First-principles data

r²SCAN+rVV10 run on Si(001)-(2×1):H surface, band of the scissor of SiH2 bonded to two Si (one mode per cell) at the reacting site before the step H* + H* → H2(g) (with one atom from each of two neighbouring top atoms that aren't dimerised (SiH-H and GeH-H); each site atom also has an outer H), supercell cross-section 2.4 nm² (remark: not checked against measurements; this method's intensities are noisy on Si and Ge, and weak ones by twofold or more) finished: infrared intensity (per cell, field normal to the surface) = 14 km/mol
DFT (PBEsol) run on hydroxylated α-cristobalite SiO₂(101) (single silanols, 4.9 OH/nm²), band of the symmetric C-H stretch of CH3 bonded to O (2 modes per cell) at the reacting site after the step O-H* + Si(nPr)(OMe)3 → O-Si(nPr)(OMe)2* + MeOH, supercell cross-section 1.6 nm² (remark: not checked against measurements; the product may have lower forms) finished: infrared intensity (per cell, field normal to the surface) = 58 km/mol